Calculated properties

With AK13, we obtain for GaAlSTe2 (space group #9) a hole mass (harmonic mean over directions) of 0.739 m_e.
Calculations on La2SeSHF (space group #187) ((2+2) SL) with r2SCAN yield a hole mass (harmonic mean over directions) of 1.805 m_e.
Calculations on HgZnS2 (space group #156) with PBEsol yield a hole mass (harmonic mean over directions) of 0.172 m_e, a shear modulus (Hill average) of 22.31 GPa, a Young's modulus (Hill average) of 60.18 GPa, an elastic constant C11 of 91.16 GPa and an elastic constant C12 of 50.85 GPa.
With PBEsol, we obtain for K5H4F (space group #71) a hole mass (harmonic mean over directions) of 1.556 m_e, a shear modulus (Hill average) of 12.33 GPa, a Young's modulus (Hill average) of 29.89 GPa, a Poisson's ratio (Hill average) of 0.212 and a longitudinal speed of sound in a polycrystal of 4.432 km/s.
Calculations on TlIn4I2Br3 (space group #44) with LDA yield a hole mass (harmonic mean over directions) of 0.207 m_e.
With AK13, we obtain for ZnCd5S4Te2 (space group P1) (remark: doubtful) a hole mass (harmonic mean over directions) of 0.515 m_e.
With rev-vdW-DF2, we obtain for Na2AgAsO4 (space group I-4) a hole mass (harmonic mean over directions) of 2.406 m_e.
With r2SCAN, we obtain for Bi4As2TeSe3 (space group #8) (remark: doubtful: the gap is so narrow that the bands may be inverted) a hole mass (harmonic mean over directions) of 0.300 m_e.
Calculations on CsKLi2Te2 (space group #99) with PBEsol yield a hole mass (harmonic mean over directions) of 0.713 m_e, a shear modulus (Hill average) of 9.47 GPa, a Young's modulus (Hill average) of 23.94 GPa, an elastic constant C11 of 37.11 GPa and an elastic constant C12 of 7.63 GPa.
Calculations on BaCaPI (space group R3m) with AK13 (remark: doubtful) yield a hole mass (harmonic mean over directions) of 1.959 m_e.
Calculations on Mg2Cd3ZnS6 (space group #115) with PBEsol yield a hole mass (harmonic mean over directions) of 0.468 m_e, a shear modulus (Hill average) of 19.59 GPa, a Young's modulus (Hill average) of 53.19 GPa, an elastic constant C11 of 95.71 GPa and an elastic constant C12 of 36.72 GPa.
Calculations on titanium orthosilicate (TiSiO4) (space group #119) with LDA (remark: doubtful) yield a hole mass (harmonic mean over directions) of 3.817 m_e.
With PBEsol+D3, we obtain for SrGaAlS4 (space group #125) a hole mass (harmonic mean over directions) of 0.833 m_e.
Calculations on BeHgZn2S4 (space group #160) with r2SCAN yield a hole mass (harmonic mean over directions) of 0.538 m_e.
With PBEsol, we obtain for Pb4SSe2Te (space group #160) (remark: doubtful: the gap is so narrow that the bands may be inverted) a hole mass (harmonic mean over directions) of 0.103 m_e.
Calculations on K5AuO2Te (space group #123) with PBEsol yield a hole mass (harmonic mean over directions) of 1.840 m_e, a shear modulus (Hill average) of 11.79 GPa, a Young's modulus (Hill average) of 30.50 GPa, an elastic constant C11 of 44.85 GPa and an elastic constant C12 of 8.55 GPa.